According to SevenNet-l3i5 (machine-learned potential), the point defect Al_Ga[0] in AlGa₂As₃ (I4̄m2) (54-atom cell, from the pure elements) has an E_f of -0.32 eV. According to HSE06@PBE, a (100)-oriented surface of SrZnNF (P4/nmm) (7.3 Å film) has a calculated direct band gap of 2.103 eV. At the DFT-r2SCAN level, the point defect N_O in thorium oxide (ThO₂) (Fm3̄m) (1 in 16) shows a substitutional energy of 6.08 eV. At the rigid-ion Morse (force field) level, Sr₄Zr₃SnO₁₂ (P4/m) shows a maximum zone-centre vibrational frequency of the computational cell of 937.5 cm^-1. At the DFT-PBEsol level, Sr₃ZrTiRuO₉ (P3m1) shows a net spin moment of 0.13 μB per atom. When Ta2O5 (phase not stated) is measured, the formation enthalpy is -486 kcal/mol (298 K). According to DFT-r2SCAN, B-tantalum(V) oxide (C2/c) (remark: doubtful: it includes the strain energy of another functional's geometry) has a formation energy of -3.09 eV per atom. According to DFT-PBEsol, the (110) surface of Si2SnGe (P4/mmm) (13.6 Å film) has a calculated energy gap of 0.00 eV. According to GFN1-xTB (tight binding), a neutral S interstitial in TiS2 (P-3m1) (27-atom cell) (remark: doubtful: it relaxed to a cell whose proportions differ from the given one's by over 8%) has a DOS within ~0.4 eV of EF of 0.746 states/eV per atom. According to TPSS, the (010) surface of Cd3S2Se (Imm2) (18.8 Å film) has a CBM depth below vacuum of 4.47 eV. According to PET-OMat-S (machine-learned potential), the point defect Hᵢ[0] in VSeTe (P6̄m2) (24-atom cell, from the pure elements) (remark: doubtful: it includes the strain energy of another functional's geometry) has an E_f of -0.51 eV. At the MACE-MPA-0 (machine-learned potential) level, ordered Hf₀.₅Ti₀.₅VO₄ (P1) shows an incompressibility of 164 GPa. At the DFT-PBE level, the point defect Vac_C[0] in rock-salt tantalum monocarbide (Fm3̄m) (32-atom cell) shows a DOS within ~0.4 eV of EF of 0.332 states/eV per atom.